First-principles data

Calculations on a single H adatom on monolayer MoSe2 with HSE06//r²SCAN+rVV10 (remark: the same calculation in r2SCAN+rVV10 missed its lab check on barriers) yield a ΔE_hop, easy direction of 1.094 eV.
With r²SCAN+rVV10, we obtain for a single P adatom on the Re(0001) surface (remark: this method missed its lab check on barriers) a ΔE_hop, easy direction of 0.207 eV.
With DFT (PBEsol), we obtain for a single Al atom adsorbed on Ti(0001) at a biaxial strain of −3% (remark: not checked against measurements; the search for paths was incomplete; probably depends on the cell's size; the program warned about an electronic state; the clean slab's structure differs between functionals) a ΔE_hop, easy direction of 0.029 eV.
With rev-vdW-DF2, we obtain for Cl/α-quartz SiO₂(0001) (single adatom, bare siloxane-terminated surface) (remark: the same calculation in r2SCAN+rVV10 missed its lab check on barriers) a ΔE_hop, easy direction of 0.092 eV and an adatom migration barrier for hopping in the second most favourable direction of 0.096 eV.
With RPBE, we obtain for a single Zr adatom on the W(110) surface (remark: the same calculation in r2SCAN+rVV10 missed its lab check on barriers) a ΔE_hop, easy direction of 0.423 eV.
With RPBE, we obtain for a single Ti adatom on Cu(100) under 3% of biaxial tension (remark: not checked against measurements) a ΔE_hop, easy direction of 0.468 eV and an exchange-mechanism migration barrier of the adatom at the surface of 0.314 eV.
Calculations on a single Sn atom adsorbed on monolayer 1T-SnS₂ with DFT (PBEsol) (remark: the same calculation in r2SCAN+rVV10 missed its lab check on barriers) yield a ΔE_hop, easy direction of 0.347 eV.
With DFT (PBEsol), we obtain for a single N adatom on the Ru(101̄0) surface (remark: the same calculation in r2SCAN+rVV10 missed its lab check on barriers) a ΔE_hop, easy direction of 0.682 eV.
Calculations on a single Pd adatom on bare GaAs(110) with r²SCAN+rVV10 (remark: this method missed its lab check on barriers; it lies within the top layers, so is no ordinary adatom) yield a ΔE_hop, easy direction of 0.464 eV.
With DFT (PBEsol), we obtain for a single Sn adatom on the Hf(0001) surface (remark: the same calculation in r2SCAN+rVV10 missed its lab check on barriers) a ΔE_hop, easy direction of 0.167 eV.
Calculations on a single Pt atom adsorbed on Al(111) at a biaxial strain of −3% with RPBE (remark: not checked against measurements) yield a ΔE_hop, easy direction of 0.111 eV and an exchange-mechanism migration barrier of the adatom at the surface of 0.445 eV.
With RPBE, we obtain for a single N adatom on the Nb(110) surface (remark: the same calculation in r2SCAN+rVV10 missed its lab check on barriers) a ΔE_hop, easy direction of 1.040 eV.
Calculations on a single Sb adatom on the Ir(100) surface with r²SCAN+rVV10 (remark: this method missed its lab check on barriers) yield a ΔE_hop, easy direction of 1.117 eV.
Calculations on a single Au adatom on Ge(100)-(2×1), with one H on each dimer atom with HSE06//r²SCAN+rVV10 (remark: the same calculation in r2SCAN+rVV10 missed its lab check on barriers; the adatom is metastable, as it's lower once it enters or rearranges the surface; it may sink or react before it hops; it has partly or wholly broken a bond of the surface) yield a ΔE_hop, easy direction of 0.820 eV and an adatom migration barrier for hopping in the second most favourable direction of 0.943 eV.
Calculations on a single Ag adatom on Rh(111) with RPBE (remark: the same calculation in r2SCAN+rVV10 missed its lab check on barriers) yield a ΔE_hop, easy direction of 0.068 eV.
Calculations on a single Mo adatom on Pt(111) with a quarter monolayer of N with r²SCAN+rVV10 (remark: not checked against measurements; the adatom is metastable, as it's lower once it enters or rearranges the surface; it may sink or react before it hops; the program warned about an electronic state; the added element's arrangement is assumed) yield a ΔE_hop, easy direction of 0.912 eV.